Calculated properties

KCsBr$_{2}$ (space group P4/mmm) was studied in r2SCAN (remark: doubtful: it includes the strain energy of another functional's geometry), where its alloy formation enthalpy from the Pm$\bar{3}$m parent compounds KBr and CsBr equals 31.45 meV per atom.